AM05 gives neutral antisite aluminum on the rhodium sublattice (Al_Rh) in Al₂RhRu [Fm3̄m] (32-atom simulation cell) (remark: doubtful) a density of states within about 0.4 eV of the Fermi level of 0.253 states/eV per atom. r2SCAN gives cubic perovskite FeO₃Sr a density of states within about 0.4 eV of the Fermi level of 0.165 states/eV per atom, a spin polarisation near the Fermi level of 11.22 % and a largest spin moment on one atom of 3.291 μB. When it is measured, the ordered moment is 2.7 μB (cubic perovskite, for Fe, spiral order, near-stoichiometric oxygen). r2SCAN predicts that BCInV₅ [Imm2] has a bulk modulus of 195 GPa. HSE06 gives SrTe(101̄0) [P6₃/mmc] (8.0 Å slab) a surface energy of 0.44 J/m². HSE06 predicts that a neutral vacant chromium site (Va_Cr) (next to 8 Cr) in Cr₃V [P4/mmm] (32-atom cell, Cr-rich growth conditions) (remark: doubtful: it includes the strain energy of another functional's geometry) has a formation energy of 3.46 eV. r2SCAN predicts that a neutral vacant palladium site (Vac_Pd) (next to 6 Ag and 6 Pd) in Ag₄Pd₅ [I4/mmm] (27-atom simulation cell) has a mean outward shift of the defect site's first shell of neighbours of -0.028 Å and a largest shift of a host atom of 0.078 Å. vdW-DF2 gives AsLa₂Te(1 1 0) [P4/mmm] (15.6 Å slab) a work function of 3.21 eV. Hartree-Fock predicts that a nitrogen substitutional on oxygen (N_O) (4-fold site) in Ca₂O₄Pt [Cmmm] (1 of 16 replaced) has a net spin moment of the cell of 1 μB and a largest spin moment on one atom of 0.919 μB. MACE-MPA-0 (machine-learned potential) predicts that Ge₂Mg₂SSe₂Te₃ [Cm] (remark: doubtful: the cell and its end members may not have kept one structure) has an energy of mixing from Mg2Ge2Se3Te3 and Mg2Ge2S3Te3 in the Cm structure of 6.789 meV/atom. LDA+U predicts that FeNb₂O₆(0 0 1) [C2/m] (6.0 Å slab) has an electron affinity of 2.98 eV. PBEsol predicts that a phosphorus substitutional on sulfur (P_S) in Au₃CsS₂ [P3̄m1] (1 of 12 replaced) has a calculated widest gap near the Fermi level of 1.308 eV and a calculated gap between filled and empty levels of 0.249 eV. MACE-MPA-0 (machine-learned potential) predicts that the (11-20) surface of In4GaAs3Sb2 [R3m] (8.7 Å film) has a surface energy of 0.37 J/m². r2SCAN gives a barium substitutional on strontium (Ba_Sr) in Au₂CaSn₂Sr [P3̄m1] (1 of 6 replaced) a substitution energy of -0.07 eV. r2SCAN predicts that a neutral Al-on-Se antisite in AlSeO4F [P-1] (28-atom cell) has a calculated widest gap near the Fermi level of 2.812 eV and a calculated gap between filled and empty levels of 0.466 eV. r²SCAN+SOC gives a neutral Pd vacancy (next to 9 Au and 3 Pd) in Pd3Au4 [Immm] (35-atom cell, Au-rich) (remark: doubtful: it includes the strain energy of another functional's geometry) a formation energy of 0.70 eV. mBEEF predicts that the neutral tin self-interstitial (Snᵢ) in AgAuSn [F4̄3m] (24-atom cell, μ_i = μ_i(pure element)) (remark: doubtful: it includes the strain energy of another functional's geometry) has a formation energy of 1.14 eV. PBEsol gives Cd₂S₅SeTe₂Zn₆ [Cm] a volume of 23.0 Å³ per atom. PBEsol gives a (112̄0)-cut slab of BrCuO₂ (~9 Å thick, indexed on the ordered crystal's axes, outermost Cu replaced by Co) a mean distance to the nearest neighbour of 1.915 Å, a height between the outermost atoms of 8.370 Å and a distance from a replaced site to the nearest atom of the rest of the film of 1.757 Å. PBEsol+D3(BJ) predicts that GaH₆KNa₂ [Fm3̄m] has a hole mass (harmonic mean over directions) of 4.070 m_e. r2SCAN gives Ge₃LaPt(1 0 0) [I4mm] (9.0 Å slab) (remark: doubtful) a density of states within about 0.2 eV of the Fermi level of 0.272 states/eV per atom. PBEsol predicts that BPd₄Pt₂Y₂ [I4/mmm] has a density of states within about 0.4 eV of the Fermi level of 0.364 states/eV per atom. r²SCAN+SOC gives Ru₅YZr₄ [P4/mmm] a density of states within about 0.2 eV of the Fermi level of 0.263 states/eV per atom. r2SCAN predicts that a neutral vacant phosphorus site (Vac_P) in CaPPt [P3̄m1] (54-atom cell, μ_i = μ_i(pure element)) (remark: doubtful) has a formation energy of 3.16 eV. r²SCAN+rVV10 gives a lead substitutional on thallium (Pb_Tl) (site 1 of 2) in Br₄KNaTl₂ [P2/m] (1 of 8 replaced) (remark: doubtful: it includes the strain energy of another functional's geometry) a substitution energy of 1.50 eV. HSE06 predicts that Hf₂InRh₂ [P4/mbm] has a calculated band gap of 0.00 eV. PBEsol predicts that Ir₂Li₃Mg₂Zn [C222] (remark: doubtful: the cell and its end members may not have kept one structure) has an energy of mixing from MgIrZn2 and MgIrLi2 in the I4/mmm structure of -30.86 meV/atom. HSE06 gives a zirconium substitutional on tantalum (Zr_Ta) in Pd₂RuTa [P4/mmm] (1 of 8 replaced) a density of states within about 0.4 eV of the Fermi level of 0.504 states/eV per atom. PET-OMat-S (machine-learned potential) predicts that Al substituting for Ge in YPt2Ge [Pnma] (1 in 8) has a substitution energy of -0.62 eV. MS1 predicts that Ag₃Au₇ [C2/m] has a density of states within about 0.4 eV of the Fermi level of 0.269 states/eV per atom. r²SCAN+rVV10 gives a neutral vacant selenium site (Vac_Se) (site 3 of 3) in Mo₂Se₃Te₅W₂ [P3m1] (36-atom cell, μ_i = μ_i(pure element)) a formation energy of 3.70 eV. PET-MAD-S 1.6+D3(BJ) (machine-learned potential) predicts that Cl₂CuLi₄N(1 0 0) [Immm] (9.0 Å slab) has a surface energy of 1.06 J/m². LDA predicts that CdLi₂Sb(1 1 0) [Fm3̄m] (7.1 Å slab) has a work function of 3.91 eV.